DFT results

Calculations on Bi5 La5 Pt2 (space group P3̄m1) with HSE06 yield a theoretical electronic band gap of 0.00 eV.

Calculations on B4 Ca1 Re1 (space group Pbam) with r²SCAN yield a theoretical electronic band gap of 0.11 eV.

Calculations on ordered MnGe₀.₇₅Si₀.₂₅ (space group R3) with r²SCAN yield a theoretical electronic band gap of 0.00 eV.

With r2SCAN+rVV10, we obtain for Ni1 Si1 Te1 (space group P2₁3) a theoretical electronic band gap of 0.00 eV.

With HSEsol, we obtain for ordered LiGa₀.₈Al₂.₂O₂N₂ (space group Pmc2₁) a theoretical electronic band gap of 5.05 eV.

Calculations on ordered Ga₀.₁₂₅Al₀.₈₇₅N (space group Cm) with HSE06 yield a theoretical electronic band gap of 5.23 eV.

With r²SCAN, we obtain for Hf31 O64 Ru1 (space group P4̄2m) a theoretical electronic band gap of 1.96 eV.

With HSE06, we obtain for As4 Be1 Ga2 Ge1 (space group I4̄2m) a theoretical electronic band gap of 1.35 eV.

With HSE06, we obtain for Sr2ZrSnSi2O10 (space group P21/c) a theoretical electronic band gap of 5.94 eV.

Calculations on Er2 Sr1 Te4 (space group Pnma) with HSE06 (remark: 4f levels left out) yield a theoretical electronic band gap of 1.39 eV.

With HSEsol, we obtain for Ge14 Mg13 P1 Sb27 Zn1 (space group P1) a theoretical electronic band gap of 0.99 eV.

Calculations on W2O4(P2O7) (space group Pnma) with HSE06 yield a theoretical electronic band gap of 4.46 eV.